DFT results

Within PBE0-D3(BJ)//ωB97X-D3(BJ), the gas-phase dissociative ionization e⁻ + Ta(NtBu)F3 → TaF3 + NtBu⁺ (rearranged) + 2 e⁻ (remark: not checked against measurements) is found to have a thermochemical threshold energy at 0 K of 11.79 eV.
the RuI(CO)⁻ + CO⁺ ion-pair channel of gas-phase RuI(CO)2 under electron impact was studied in PBE0-D3(BJ)//ωB97X-D3(BJ) (remark: not checked against measurements), where its thermochemical threshold energy at 0 K equals 13.65 eV.
Within CCSD(T)//ωB97X-D3(BJ), electron attachment to an isolated Ir(CO)(NO) molecule with dissociation into neutral Ir(CO) and the NO⁻ anion (remark: not checked against measurements; some of this molecule's thresholds have a large triples correction) is found to have a thermochemical threshold energy at 0 K of 2.60 eV.
the gas-phase dissociative electron attachment e⁻ + TaF5(OMe2) → TaF4(OMe2)⁻ (as loosely held pieces) + F was studied in PBE0-D3(BJ)//ωB97X-D3(BJ) (remark: not checked against measurements), where its thermochemical threshold energy at 0 K equals 4.93 eV.
Within r²SCAN-D4//ωB97X-D3(BJ), the dipolar dissociation (DD) channel e⁻ + InOI → O⁻ + [InI]⁺ + e⁻ (gas phase) (remark: not checked against measurements) is found to have a thermochemical threshold energy at 0 K of 9.76 eV.
Within PBE0-D3(BJ)//ωB97X-D3(BJ), the gas-phase ion-pair formation e⁻ + InMe3(thf) → InMe2(thf)⁺ + CH3⁻ + e⁻ (thf: tetrahydrofuran) (remark: not checked against measurements) is found to have a thermochemical threshold energy at 0 K of 7.61 eV.
the reaction C2H5Br(g) + e⁻ → CH2Br(g) + CH3⁺(g) + 2e⁻ (parent molecule: bromoethane) was studied in CCSD(T)//ωB97X-D3(BJ), where its thermochemical threshold energy at 0 K equals 13.61 eV.
the gas-phase dissociative ionization e⁻ + Zn(NEt2) → Zn⁺ + NEt2 + 2 e⁻ was studied in r²SCAN-D4//ωB97X-D3(BJ) (remark: not checked against measurements), where its thermochemical threshold energy at 0 K equals 9.94 eV.